DFT results

r2SCAN ΔSCF on r2SCAN+rVV10 geometries gives an F atom (in C5HF6O2; bonded to C; F-C 1.33 Å; one of 3 alike) of reacted hexafluoroacetylacetone (enol) (split into C5HF6O2 (on Hf) and H (on O)) on F-terminated monoclinic HfO2(001) (7.6 bridging F/nm²) (surface concentration Γ = 0.95 nm⁻²) (remark: not checked against measurements; one of several forms of this termination; the surface is metastable, as it has a lower form; other products may be lower) a core-level F 1s binding-energy shift (relative to F bonded to C in gaseous Hhfac, F-C 1.35 Å) of -0.61 eV, an initial-state part of the F 1s shift (relative to F bonded to C in gaseous Hhfac, F-C 1.35 Å) of 0.18 eV and a final-state (screening) part of the F 1s shift (relative to F bonded to C in gaseous Hhfac, F-C 1.35 Å) of -0.79 eV.